Computed values

Task: estimate the HISS + one-dimensional multiphonon theory with HSE06 coupling result for Cd on Si's site in 4H-SiC (space group P63mc) (on the hexagonal site of Si, net spin 1 μB at charge -1 and 0 μB at charge -2) (remark: from an extrapolated curve; other routes probably dominate; such values missed their lab check badly, and real capture can be far faster).
Answer: σp(T = 300 K) for direct multiphonon capture of a hole at a defect of charge -2 1.9e-19 cm²

Task: estimate the HSE06 + one-dimensional multiphonon theory result for Ir_Hf in monoclinic HfO₂ (space group P2₁/c) (total magnetic moment 1 μB for q = -4 and 0 μB for q = -5, metastable configuration at q = -5) (remark: one charge is never the lowest (negative U); an unsure charge correction; the repulsion is overstated; depends on where the coupling is taken; such values missed their lab check badly, and real capture can be far faster).
Answer: direct NMP electron capture cross section, 300 K, charge state -4 1.7e-24 cm², direct NMP electron capture cross section, 450 K, charge state -4 4.9e-23 cm² and direct multiphonon rate coefficient for electron capture at room temperature into the defect with initial charge q = -4 1.6e-17 cm³/s

Task: estimate the r2SCAN + one-dimensional multiphonon theory with HSE06 coupling result for Cᵢ in beta-N₄Si₃ (total magnetic moment 1 μB for q = -1 and 0 μB for q = -2, metastable configuration at q = -2) (remark: one vibration describes it poorly; other routes probably dominate; such values missed their lab check badly, and real capture can be far faster).
Answer: direct NMP electron capture cross section, 300 K, charge state -1 3.2e-24 cm²

Task: estimate the HSE06 + one-dimensional multiphonon theory result for Ni_Si in Si (total magnetic moment 1 μB for q = +1 and 0 μB for q = 0) (remark: the spin is unsure; near or past the s-wave limit, so it only shows fast capture; such values missed their lab check badly, and real capture can be far faster).
Answer: σp(T = 300 K) for direct multiphonon capture of a hole at a defect of charge 0 6.4e-14 cm², σp(T = 150 K) for direct multiphonon capture of a hole at a defect of charge 0 1.2e-13 cm², σp(T = 450 K) for direct multiphonon capture of a hole at a defect of charge 0 4.3e-14 cm², nonradiative hole capture coefficient at room temperature, direct multiphonon emission, for a centre initially in charge state 0 9.9e-07 cm³/s and thermal activation energy of σp near 300 K, hole capture by the defect in charge state 0 -0.02 eV

Task: estimate the HSE06 + one-dimensional multiphonon theory result for Os on Ga's site in InGaZnO4 (space group P2/m) (with its cations ordered, net spin 2 μB at charge +3 and 1 μB at charge +2) (remark: the carrier changes its orbital on the way; from an extrapolated curve; other routes probably dominate; such values missed their lab check badly, and real capture can be far faster).
Answer: direct NMP electron capture cross section, 300 K, charge state +3 6.3e-18 cm², direct NMP electron capture cross section, 150 K, charge state +3 2.2e-18 cm², direct NMP electron capture cross section, 450 K, charge state +3 1.7e-17 cm², direct multiphonon rate coefficient for electron capture at room temperature into the defect with initial charge q = +3 1.5e-10 cm³/s and Ea of the electron capture cross section around 300 K, defect initially in charge state +3 0.06 eV

Q: What does HSE06 + one-dimensional multiphonon theory give for Nᵢ in beta-Ga₂O₃ (space group C2/m) (total magnetic moment 0 μB for q = +3 and 1 μB for q = +2, metastable configuration at q = +3) (remark: the same atoms are lower as another defect; the host also self-traps holes; the repulsion is overstated; such values missed their lab check badly, and real capture can be far faster)?
A: The σp(T = 300 K) for direct multiphonon capture of a hole at a defect of charge +2 is 1.4e-24 cm², the σp(T = 450 K) for direct multiphonon capture of a hole at a defect of charge +2 is 2.1e-23 cm² and the nonradiative hole capture coefficient at room temperature, direct multiphonon emission, for a centre initially in charge state +2 is 8.4e-18 cm³/s.

Q: What does DD-r2SCAN + one-dimensional multiphonon theory with HSE06 coupling give for Coᵢ in GaN (total magnetic moment 3 μB for q = +2 and 2 μB for q = +1) (remark: other routes probably dominate; such values missed their lab check badly, and real capture can be far faster)?
A: The direct NMP electron capture cross section, 300 K, charge state +2 is 1.1e-23 cm².